Simulation summary

## trigonal Al2MoNb3C2 in P3m1
PET-OMAD-S (machine-learned potential) results
lowest optical phonon at the zone centre (negative if imaginary): 80.53 cm⁻¹